compound & system & method & remark & molecular adsorption energy, E(surface + molecule) − E(surface) − E(molecule) [eV] \\
\hline
a-HfO2 with a surface OH coverage of 6.7 per nm² & HfCl4 adsorbed on a full inhibitor layer of CF3C2H4SH (bound by CF3C2H4SH + OH* → C3H4SF3* + H2O; 3.3 per nm²), less one molecule per cell,, in-plane cell area 1.19 nm² & rev-vdW-DF2//r2SCAN+rVV10 & not checked against measurements; one patch of a glass that a learned potential made & -1.28 \\